Computed values

GaN (gallium mononitride), interstitial tungsten atom (W$_{i}$), charge +3, spin 1/2, about Cs symmetry, nucleus: Ga with 4 N at 1.86 to 2.12 Å and 1 Ga at 2.48 Å, 3.29 Å from the atom with the most spin, mean of 2 alike
functional: HSE06
remark: the isotropic part lacks core polarization
⁶⁹Ga isotropic hyperfine coupling: 78.1 MHz
b(⁶⁹Ga) (axial hf term, A∥ = a + 2b): 3.51 MHz